Within DFT (LDA), rhombohedral YScIn2N4 (space group R3m) (remark: doubtful: it includes the strain energy of another functional's geometry) is found to have a ΔHf of -1.1 eV atom⁻¹.
Within optB88-vdW, Al3As2P (space group Cc) (remark: doubtful: it includes the strain energy of another functional's geometry) is found to have a ΔHf of -0.7 eV atom⁻¹.
orthorhombic TiGaSb (space group Fdd2) was studied in DFT-PBEsol, where its ΔHf equals -0.4 eV atom⁻¹.
Within SevenNet-l3i5 (machine-learned potential), rhombohedral InAlAsSb (space group R3m) is found to have a ΔHf of -0.2 eV atom⁻¹.
hexagonal Li2AgP (space group P6_3/mmc) was studied in PET-OMat-S (machine-learned potential), where its ΔHf equals -0.5 eV atom⁻¹.
Within LAK, triclinic SnGeSi2O8 (space group P1) (remark: doubtful: it includes the strain energy of another functional's geometry) is found to have a ΔHf of -2.4 eV atom⁻¹.
orthorhombic Ti8CN3 (space group C222) was studied in DFT-PBE (remark: doubtful: it includes the strain energy of another functional's geometry), where its ΔHf equals -1.1 eV atom⁻¹.
Within r2SCAN+rVV10, monoclinic AuIn4 (space group C2/m) (remark: doubtful: it includes the strain energy of another functional's geometry) is found to have a ΔHf of -0.1 eV atom⁻¹.
orthorhombic NaLiBaCa5N2 (space group Amm2) was studied in DFT-r2SCAN (remark: doubtful: it includes the strain energy of another functional's geometry), where its ΔHf equals -0.5 eV atom⁻¹.
Within PET-MAD-S 1.6 (machine-learned potential), Hf6Al2CN (space group C2/m) is found to have a ΔHf of -0.9 eV atom⁻¹.
tetragonal Ba6SnSiO10 (space group I-42m) was studied in vdW-DF-cx (remark: doubtful: it includes the strain energy of another functional's geometry), where its ΔHf equals -2.9 eV atom⁻¹.
A sheet of Hf2TiS6 (space group C2/m) (1 layer) was studied in PBE+D3(BJ), where its ΔHf equals -1.5 eV atom⁻¹.